Crystal; Symmetry; Case; Functional; Remark; Isotropic ¹⁷⁷Hf hyperfine coupling a [MHz]; Axial ¹⁷⁷Hf hyperfine coupling b (A∥ = a + 2b) [MHz]
monoclinic HfO2; P21/c; N on O's site next to interstitial Cu, charge +1, spin 1/2, on the O site with 3 Hf at a mean 2.08 Å, about C1 symmetry, nucleus: Hf with 7 O at 2.04 to 2.23 Å and 1 Cu at 2.54 Å, 2.54 Å from the atom with the most spin; DD-PBE0 on HSE06 geometries; "hardly checked against measurements for such a metal; the isotropic part lacks core polarization"; -5.17; -0.29